DFT results

Formula	Method	Remark	Highest optical phonon frequency at Γ [cm^-1]
B1 hafnium nitride	GGA-PBEsol	doubtful; without LO-TO splitting	503